Calculated properties

VBr3, sheet, +1% biaxial strain in its plane by PBE+U -> total magnetic moment per atom 0.5 μ_B/atom
Ba₃Fe₂MoO₉ in P6₃/mmc by PBE+U -> total magnetic moment per atom 0.0 μ_B/atom
HfCrN₂ in P3̄m1, using the HfMoN₂ cell parameters by GGA-PBEsol -> total magnetic moment per atom 0.5 μ_B/atom
ordered NbW₀.₅Mo₀.₅O₄ in C2/m, +0.8% biaxial strain parallel to (100) by RPBE -> total magnetic moment per atom 0.1 μ_B/atom
CoBrCl, nanosheet by GGA-PBEsol -> total magnetic moment per atom 1.0 μ_B/atom
NdLaTe₆, nanosheet by DFT-LDA -> total magnetic moment per atom 0.4 μ_B/atom
Li4MnCo3O8 in R-3m by GGA-PBEsol -> total magnetic moment per atom 0.1 μ_B/atom
TiZn₂ in Fd3̄m by rev-vdW-DF2 -> total magnetic moment per atom 0.4 μ_B/atom